Relaxed structures from a DFT study of the etch step *OH + *OH → *O + H2O(g) (H2O forming from OH and a neighbouring OH; once the site has reacted with 2 HCl) on bare α-Al2O3(0001)

They can include metastable forms and reference structures, such as a clean host or a free molecule. Learned potentials proposed many of the starting structures, and made any amorphous part.

A slab (Al56Cl2O83), relaxed in r2SCAN+rVV10 with the first 35 atoms held:
141
Lattice="12.5758 0 0 -6.2879 10.891 0 0 0 22.5" pbc="T T F"
Al 0.001 0 6
Al 8.085 1.556 6
Al 3.594 3.112 6
Al -0.897 4.668 6
Al 7.187 6.224 6
Al 2.696 7.78 6
Al -1.796 9.335 6
O 11.002 0.59 6.137
O 1.299 1.069 6.137
O 3.871 1.453 6.137
O 6.511 2.146 6.137
O 9.383 2.625 6.137
O -0.621 3.009 6.137
O 2.019 3.702 6.137
O 4.892 4.181 6.137
O 7.464 4.565 6.137
O -2.472 5.258 6.137
O 0.401 5.737 6.137
O 2.972 6.121 6.137
O 5.612 6.814 6.137
O -4.091 7.293 6.137
O -1.519 7.677 6.137
O 1.121 8.369 6.137
O 3.994 8.848 6.137
O 6.565 9.233 6.137
O -3.37 9.925 6.137
O -0.498 10.404 6.137
O 2.074 10.789 6.137
Al 5.391 1.038 7.002
Al 0.899 2.594 7.002
Al 8.984 4.149 7.002
Al 4.492 5.705 7.002
Al 0.001 7.261 7.002
Al -4.491 8.817 7.002
Al 3.594 10.373 7.002
Al 2.692 0.516 7.283
Al 10.781 2.073 7.282
Al 6.29 3.633 7.279
Al 1.794 5.188 7.284
Al -2.694 6.741 7.28
Al 5.389 8.298 7.285
Al 0.9 9.855 7.284
O 4.27 0.074 8.29
O 6.788 0.562 8.286
O 9.598 0.936 8.277
O -0.212 1.613 8.288
O 2.302 2.105 8.282
O 5.1 2.482 8.275
O 7.872 3.174 8.274
O 10.389 3.672 8.281
O 0.607 4.04 8.278
O 3.379 4.73 8.279
O 5.89 5.223 8.284
O 8.703 5.607 8.266
O -1.114 6.284 8.285
O 1.393 6.785 8.278
O 4.201 7.157 8.278
O 6.975 7.852 8.272
O -3.085 8.34 8.281
O -0.292 8.706 8.271
O 2.475 9.396 8.282
O 4.995 9.897 8.285
O -4.779 10.27 8.285
Al 3.594 3.107 9.118
Al -1.792 9.338 9.141
Al 8.092 1.561 9.169
Al -0.89 4.666 9.185
Al 7.192 6.244 9.163
Al 2.691 7.774 9.177
Al -6.283 10.886 9.192
Al 5.381 1.025 9.631
Al 0.874 2.577 9.594
Al 9.015 4.15 9.567
Al 4.482 5.722 9.619
Al -0.009 7.243 9.584
Al -4.5 8.821 9.598
Al 3.604 10.371 9.584
O 8.363 0.12 10.444
O 2.165 3.604 10.434
O 7.504 4.799 10.41
O 2.943 6.333 10.446
O 5.804 6.708 10.443
O -0.686 10.259 10.443
O 11.172 0.483 10.484
O 1.129 0.981 10.51
O 6.659 2.054 10.471
O 9.17 2.538 10.484
O -0.633 3.212 10.482
O 4.708 4.014 10.456
O -2.298 5.147 10.475
O 0.208 5.634 10.484
O 8.294 7.201 10.475
O -1.503 7.869 10.508
O 1.255 8.254 10.492
O 3.791 8.751 10.471
O 6.569 9.441 10.492
O -3.2 9.827 10.467
O 3.905 1.685 10.557
Al 6.365 3.717 11.263
Al 0.928 9.873 11.361
Al 10.749 2.068 11.487
Al 1.796 5.211 11.495
Al -2.736 6.71 11.484
Al 5.36 8.267 11.499
Al 2.753 0.518 11.567
Al 3.459 3.166 11.632
Al -1.872 9.309 11.672
Al 7.995 1.539 11.781
Al -0.915 4.654 11.772
Al 7.116 6.214 11.771
Al 2.717 7.746 11.774
Al 6.288 10.888 11.77
O 5.961 5.025 12.496
O 6.912 0.395 12.569
O 9.553 1.132 12.618
O -0.402 1.529 12.641
O 7.561 3.077 12.59
O 10.502 3.559 12.626
O 0.621 4.23 12.618
O 3.247 4.63 12.565
O 8.652 5.764 12.608
O -1.314 6.193 12.63
O 1.54 6.683 12.628
O 4.222 7.284 12.574
O 6.766 7.732 12.643
O -2.953 8.206 12.606
O 2.269 9.294 12.592
O 5.143 9.783 12.624
O -2.142 10.805 12.645
O 2.523 2.036 12.655
O -4.763 10.472 12.652
Al 0.912 2.578 12.841
Al 8.907 4.105 12.809
Al -0.031 7.278 12.793
Al -4.519 8.804 12.831
O -0.358 8.976 12.756
Al 3.565 10.364 12.809
Al 4.493 5.682 13.239
Al -0.657 10.676 13.532
Cl 4.571 5.639 15.359
Cl -0.618 10.745 15.619

A slab (Al56Cl2O83), relaxed in r2SCAN+rVV10 with the first 35 atoms held:
141
Lattice="12.5758 0 0 -6.2879 10.891 0 0 0 22.5" pbc="T T F"
Al 0.001 0 6
Al 8.085 1.556 6
Al 3.594 3.112 6
Al -0.897 4.668 6
Al 7.187 6.224 6
Al 2.696 7.78 6
Al -1.796 9.335 6
O 11.002 0.59 6.137
O 1.299 1.069 6.137
O 3.871 1.453 6.137
O 6.511 2.146 6.137
O 9.383 2.625 6.137
O -0.621 3.009 6.137
O 2.019 3.702 6.137
O 4.892 4.181 6.137
O 7.464 4.565 6.137
O -2.472 5.258 6.137
O 0.401 5.737 6.137
O 2.972 6.121 6.137
O 5.612 6.814 6.137
O -4.091 7.293 6.137
O -1.519 7.677 6.137
O 1.121 8.369 6.137
O 3.994 8.848 6.137
O 6.565 9.233 6.137
O -3.37 9.925 6.137
O -0.498 10.404 6.137
O 2.074 10.789 6.137
Al 5.391 1.038 7.002
Al 0.899 2.594 7.002
Al 8.984 4.149 7.002
Al 4.492 5.705 7.002
Al 0.001 7.261 7.002
Al -4.491 8.817 7.002
Al 3.594 10.373 7.002
Al 2.697 0.517 7.279
Al 10.781 2.073 7.284
Al 6.292 3.633 7.284
Al 1.797 5.191 7.283
Al -2.695 6.743 7.28
Al 5.388 8.298 7.282
Al 0.9 9.856 7.285
O 4.274 0.068 8.284
O 6.793 0.564 8.278
O 9.595 0.939 8.283
O -0.212 1.621 8.286
O 2.295 2.123 8.276
O 5.102 2.489 8.279
O 7.875 3.181 8.278
O 10.381 3.68 8.271
O 0.625 4.045 8.29
O 3.368 4.735 8.282
O 5.891 5.235 8.278
O 8.695 5.603 8.285
O -1.114 6.282 8.281
O 1.404 6.784 8.285
O 4.199 7.157 8.288
O 6.969 7.839 8.281
O -3.088 8.332 8.266
O -0.28 8.705 8.272
O 2.481 9.397 8.285
O 4.995 9.891 8.277
O -4.78 10.268 8.274
Al 3.589 3.115 9.117
Al -0.896 4.663 9.141
Al 8.083 1.562 9.177
Al 7.182 6.219 9.186
Al 2.689 7.778 9.192
Al -1.781 9.321 9.163
Al 6.289 10.883 9.169
Al 5.41 1.038 9.619
Al 0.893 2.608 9.631
Al 8.974 4.167 9.584
Al 4.491 5.736 9.594
Al 0.009 7.268 9.598
Al -4.505 8.79 9.567
Al 3.587 10.365 9.584
O 11.194 0.478 10.444
O 6.709 2.065 10.446
O -0.652 3.245 10.443
O 4.735 4.104 10.433
O -3.188 9.774 10.41
O -0.684 10.291 10.443
O 8.379 0.122 10.472
O 1.146 0.987 10.472
O 3.819 1.696 10.455
O 9.216 2.567 10.492
O 7.471 4.783 10.485
O -2.314 5.148 10.509
O 0.23 5.638 10.466
O 2.981 6.314 10.509
O 5.795 6.724 10.482
O 8.302 7.197 10.475
O -1.503 7.888 10.475
O 1.299 8.262 10.493
O 3.816 8.755 10.484
O 6.598 9.461 10.484
O 2.202 3.557 10.557
Al 2.733 0.41 11.262
Al 10.783 2.04 11.361
Al 6.311 3.621 11.495
Al -2.701 6.795 11.483
Al 5.4 8.329 11.487
Al 0.887 9.896 11.5
Al 3.708 3.203 11.632
Al 1.768 5.137 11.567
Al -0.882 4.748 11.673
Al 0.032 0.086 11.782
Al 8.045 1.555 11.775
Al 7.184 6.247 11.772
Al 2.694 7.782 11.77
Al -1.769 9.402 11.771
O 4.067 0.106 12.495
O 6.892 0.482 12.575
O 9.61 1.169 12.592
O -0.417 1.597 12.568
O 5.082 2.655 12.564
O 7.713 3.106 12.628
O 0.549 4.233 12.644
O 6.049 5.128 12.618
O 8.716 5.822 12.63
O -1.297 6.235 12.606
O 4.221 7.364 12.64
O 6.815 7.798 12.627
O -2.926 8.297 12.607
O -0.279 8.946 12.643
O 2.309 9.326 12.624
O 5.188 9.833 12.619
O -4.706 10.585 12.592
O 3.199 4.578 12.655
O 1.57 6.67 12.652
O -1.927 3.603 12.756
Al 9.015 4.168 12.79
Al 4.473 5.702 12.843
Al 0.004 7.292 12.831
Al -4.49 8.906 12.811
Al 3.601 10.402 12.808
Al 5.368 1.05 13.238
Al -0.306 3.01 13.532
Cl 5.273 1.008 15.358
Cl -0.261 2.932 15.618
